| compound | symmetry | case | functional | remark | result | experiment |
|---|---|---|---|---|---|---|
| Pb2Si3Sn3 | No. 156 | at 3 GPa | DFT (PBEsol) | - | atomic volume 28.4 Å³/atom | - |
| Ca3GeNi7Si | No. 166 | R-3m order with 100% unlike pairs | HISS | - | mean density of states in a window of roughly ±0.4 eV centred on EF 0.334 states/eV per atom | - |
| Co4Ni | No. 71 | +2% biaxial strain in the (100) plane | vdW-DF-cx | - | mean density of states in a window of roughly ±0.2 eV centred on EF 1.126 states/eV per atom; spin polarisation of the electronic states near the Fermi level -72.20 %; highest spin magnetic moment among all atomic sites 1.617 μ_B | - |
| Pb4Se7Sn3 | No. 160 | on the lattice of Pb4Sn3S7 | DFT (r2SCAN) | - | average nearest-neighbor distance ⟨dNN⟩ 2.944 Å; average distance from the Se site to its 6 nearest neighbors 2.958 Å | - |
| AsLuO3 | No. 160 | - | DFT (r2SCAN) | - | enthalpy of formation -2.57 eV/atom | - |
| HgMgMn2Te4 | No. 160 | - | DFT (PBEsol) | not the ground state | G_VRH 11.51 GPa; E_VRH 31.51 GPa; second-order elastic constant C11 59.62 GPa; second-order elastic constant C12 33.48 GPa; second-order elastic constant C13 28.81 GPa; second-order elastic constant C33 59.56 GPa | - |
| As4CdGe2Zn | No. 82 | - | hybrid DFT (HSE06) | - | computed smallest direct gap 0.718 eV | - |
| TiNi4In3 | I4/mmm | on the lattice of TiRh4In3 | DFT (PBEsol) | - | mean density of states in a window of roughly ±0.2 eV centred on EF 0.619 states/eV per atom | - |
| Al3AsInP3 | No. 156 | - | MACE-MPA-0 (machine-learned potential) | - | second-order elastic constant C44 31.12 GPa; νH 0.304; Vickers hardness (empirical model) 5.571 GPa; polycrystalline longitudinal elastic wave velocity vl 6.282 km/s; S-wave velocity of the polycrystalline material 3.337 km/s; Debye temperature derived from elastic moduli 391.6 K | - |
| CuV2 | No. 69 | - | WC | - | S-wave velocity of the polycrystalline material 2.834 km/s; Debye temperature derived from elastic moduli 409.4 K | - |
| AlSc2 | No. 194 | +0.5% biaxial strain in the (10-10) plane | DFT (r2SCAN) | - | c-axis lattice parameter 6.199 Å; density ρ 3.017 g cm⁻³; average nearest-neighbor distance ⟨dNN⟩ 2.914 Å; minimum distance from Al to its nearest neighbors 2.822 Å; longest Al bond length in the first coordination shell 3.233 Å; (10-10) out-of-plane strain -0.316 % | unstrained AlSc2 (Ni2In type, P63/mmc): a = 4.888, c = 6.166 Å (powder, X-ray diffraction) |
| AgAuNa2Se2 | No. 187 | - | DFT (LDA) | - | enthalpy of formation -0.54 eV/atom | - |